First-principles data

| Formula | System | Theory | Remark | Result |
|---|---|---|---|---|
| As segregated at the SiO<sub>2</sub>/Si(001) interface on the Si site, roughened interface model | 1.69×10¹⁴ per cm² | HSE06 | another sort of site lies lower; a nearly equal site gives another shift; an idealized interface; this method failed its lab check | segregation energy relative to bulk silicon 0.00 eV |
| TiSi<sub>2</sub>(001) [Cmcm]/ScVO<sub>4</sub>(101) [I4<sub>1</sub>/amd] junction | - | r2SCAN+rVV10 | this method failed a lab check: work of separation | work of separation W<sub>sep</sub> 0.98 J m-2 |
| Pb3In on amorphous Al2O3 | - | r2SCAN | a learned potential made the glass; this method failed a lab check: effective work function on HfO₂ | WF_eff 3.980 eV |
| Tl(0001)/WC-terminated W<sub>2</sub>C(110) (ζ-Fe2N structure) interface | - | r2SCAN+rVV10 | - | work of separation W<sub>sep</sub> 1.67 J m-2; min(W<sub>sep</sub>, 2γ_metal) 0.94 J m-2; Young contact angle θ<sub>Y</sub> 0 deg; interfacial separation 1.98 angstrom |
| Gd<sub>2</sub>BiO<sub>2</sub>(001) [I4/mmm]/RuSi(110) [P2<sub>1</sub>3] junction | - | r2SCAN+rVV10 | this method failed a lab check: work of separation | work of separation W<sub>sep</sub> 2.85 J m-2 |
| Ba<sub>2</sub>ZnO<sub>3</sub>(001) [C2/c]/GaAs(100) [F-43m] junction | - | r2SCAN+rVV10 | - | work of separation W<sub>sep</sub> 1.12 J m-2; shortest interfacial contact distance 1.85 angstrom; interface dipole Δ -2.19 eV |
| ScCo/Si(111) Schottky contact | - | r2SCAN with HSE06 band edges | this method failed its lab check | φ<sub>Bn</sub> 0.21 eV; φ<sub>Bp</sub> 0.91 eV |
| NiSi(010) film on Si(001) substrate, Pt on the Ni site at the interface | 1.69×10¹⁴ per cm² | HSE06 | an idealized interface; the same calculation in r2SCAN failed its lab check | energy for Ni-site substitution in the second NiSi atomic layer with respect to the main interfacial site 0.00 eV; substitutional impurity energy on the nickel site in the bulk region of NiSi, referenced to the principal interface site 0.55 eV |
| NiB(010) [Cmcm]/AlGaAs<sub>2</sub>(100) [P-4m2] [zincblende (110)] interface | - | r2SCAN+rVV10 with HSE06 band edges | this method failed a lab check: a barrier's change between two metals on one substrate | φ<sub>Bn</sub> 1.31 eV; φ<sub>Bp</sub> 0.44 eV |
| sulfur substituting for arsenic at the Pd(001)/GaAs(001) interface | 0.78×10¹⁴ per cm² | r2SCAN | the reference site may not be converged; an idealized interface; this method failed its lab check on Si and Ge | segregation energy E<sub>seg</sub> from the GaAs interior -0.99 eV |
| TiSi(210) [Pnma]/LiOH(001) [P4/nmm] interface | - | r2SCAN+rVV10 with HSE06 band edges | this method failed a lab check: a barrier's change between two metals on one substrate | φ<sub>Bn</sub> 1.62 eV; φ<sub>Bp</sub> 4.56 eV |
| Re<sub>3</sub>Fe/a-Al<sub>2</sub>O<sub>3</sub> gate stack | - | r2SCAN with HSE06 band edges | a learned potential made the glass; doubtful | φ<sub>Bp</sub> 4.107 eV |